Calculated properties

Calculations on the (100) face of HoTiGe [#129] (4.0 Å film) with PBEsol yield a mean distance to the nearest neighbour of 2.696 Å, a distance between the film's outermost nuclei of 2.243 Å and a shortest distance between two atoms of 2.613 Å.
With r2SCAN, we obtain for the (11-20) face of Ti4RuAlN2 [#187] (7.3 Å film) a mean distance to the nearest neighbour of 2.165 Å, a distance between the film's outermost nuclei of 5.869 Å and a shortest distance between two atoms of 1.914 Å.
With r2SCAN, we obtain for the (100) surface of Hf2TiMoSi2 [P21/m] (13.8 Å film) a mean distance to the nearest neighbour of 2.596 Å, a distance between the film's outermost nuclei of 12.56 Å and a shortest distance between two atoms of 2.497 Å.
With r2SCAN, we obtain for the (11-20) face of NiCo2Ge2 [#187] (3.9 Å film) (remark: not the ground state) a mean distance to the nearest neighbour of 2.417 Å, a distance between the film's outermost nuclei of 2.351 Å and a shortest distance between two atoms of 2.396 Å.
With r2SCAN, we obtain for the (100) face of TaGeSb [#129] (9.3 Å film) a mean distance to the nearest neighbour of 2.713 Å, a distance between the film's outermost nuclei of 7.550 Å and a shortest distance between two atoms of 2.564 Å.
Calculations on the (11-20) surface of InSn [P-6m2] (4.9 Å film) with PBEsol yield a mean distance to the nearest neighbour of 3.087 Å, a distance between the film's outermost nuclei of 3.286 Å and a shortest distance between two atoms of 3.019 Å.
With PBEsol, we obtain for the (100) surface of MnFeAl2 [I-4m2] (3.6 Å film) a mean distance to the nearest neighbour of 2.374 Å, a distance between the film's outermost nuclei of 2.870 Å and a shortest distance between two atoms of 2.294 Å.
Calculations on a 2D sheet of La2GeI2 [#166] (3 layers) with HSE06+D3 yield a mean distance to the nearest neighbour of 3.165 Å, a height between the outermost atoms of 29.45 Å and a mean spacing of the layers of 11.01 Å.
With rVV10, we obtain for a 2D sheet of MnAsSe4 [#12] (2 layers) a mean distance to the nearest neighbour of 2.511 Å, a height between the outermost atoms of 8.898 Å and a mean spacing of the layers of 5.904 Å.
With PBEsol, we obtain for the (110) face of Fe3Co2 [#123] (7.9 Å film) a mean distance to the nearest neighbour of 2.379 Å, a distance between the film's outermost nuclei of 6.006 Å and a shortest distance between two atoms of 2.330 Å.
Calculations on the (11-20) face of dimolybdenum carbide (Mo2C) [#166] (10.4 Å film) with r2SCAN yield a mean distance to the nearest neighbour of 2.070 Å, a distance between the film's outermost nuclei of 8.976 Å and a shortest distance between two atoms of 1.987 Å.
Calculations on the (101) surface of Co5Ga4Al [P4/mmm] (11.1 Å film) with PBEsol yield a mean distance to the nearest neighbour of 2.414 Å, a distance between the film's outermost nuclei of 10.47 Å and a shortest distance between two atoms of 2.347 Å.
Calculations on the (100) face of Ag2Zn3Ga2 [#12] (13.0 Å film) with r2SCAN yield a mean distance to the nearest neighbour of 2.674 Å, a distance between the film's outermost nuclei of 11.69 Å and a shortest distance between two atoms of 2.556 Å.
With r2SCAN, we obtain for the (100) face of Cr3Rh4 [#139] (6.6 Å film) (remark: doubtful: the cells may be in different spin or electronic states, so their differences needn't come from the stated change) a mean distance to the nearest neighbour of 2.509 Å and a shortest distance between two atoms of 2.452 Å.
With r2SCAN, we obtain for the (100) face of In4GaP4Sb [#44] (8.4 Å film) a mean distance to the nearest neighbour of 2.512 Å, a distance between the film's outermost nuclei of 7.661 Å and a shortest distance between two atoms of 2.339 Å.
Calculations on a thin film exposing the (110) face of PdCu4Zn5 (about 8 Å thick, with Al for the outermost Zn) with PBEsol yield a mean distance to the nearest neighbour of 2.512 Å, a height between the outermost atoms of 6.720 Å and a distance from a replaced site to the nearest atom of the rest of the film of 2.516 Å.
Calculations on the (100) face of Co2PtNi [#139] (7.2 Å film) with r2SCAN yield a mean distance to the nearest neighbour of 2.495 Å, a distance between the film's outermost nuclei of 5.475 Å and a shortest distance between two atoms of 2.478 Å.
With r2SCAN, we obtain for the (11-20) surface of Nb2CSi [P63/mmc] (8.0 Å film) a mean distance to the nearest neighbour of 2.243 Å, a distance between the film's outermost nuclei of 6.379 Å and a shortest distance between two atoms of 2.080 Å.
Calculations on the (0001) surface of SrAg2S2 [P-3m1] (13.8 Å film) with HSE06 yield a mean distance to the nearest neighbour of 2.681 Å, a distance between the film's outermost nuclei of 11.68 Å and a shortest distance between two atoms of 2.546 Å.
Calculations on the (100) face of BaCaPt [#129] (9.4 Å film) with r2SCAN yield a mean distance to the nearest neighbour of 2.966 Å, a distance between the film's outermost nuclei of 7.656 Å and a shortest distance between two atoms of 2.799 Å.
Calculations on the (100) face of NaMn3O6 [#12] (9.4 Å film) with PBEsol yield a mean distance to the nearest neighbour of 1.888 Å, a distance between the film's outermost nuclei of 9.440 Å and a shortest distance between two atoms of 1.748 Å.
Calculations on the (001) face of ordered RhAs0.5Sb0.5 [#14] (11.5 Å film) with r2SCAN yield a mean distance to the nearest neighbour of 2.469 Å, a distance between the film's outermost nuclei of 11.18 Å and a shortest distance between two atoms of 2.319 Å.
Calculations on the (100) face of GaAl4AsSb4 [#44] (6.4 Å film) with HSE06 yield a mean distance to the nearest neighbour of 2.576 Å, a distance between the film's outermost nuclei of 4.896 Å and a shortest distance between two atoms of 2.429 Å.
Calculations on the (110) face of CrMnRuSb [#216] (4.3 Å film) with PBEsol yield a mean distance to the nearest neighbour of 2.622 Å, a distance between the film's outermost nuclei of 2.986 Å and a shortest distance between two atoms of 2.572 Å.